Formula & Space group & Theory & Lowest ω$_{opt}$(Γ) (< 0 if imaginary) [cm⁻¹] & one-third of the trace of the high-frequency dielectric tensor & Zero-frequency electronic refractive index (directional average) & Δn (n$_e$ − n$_o$) \\
\hline
NaSr$_2$O$_6$I & R$\bar{3}$ & r2SCAN meta-GGA & 38.00 & 3.183 & 1.784 & -0.004 \\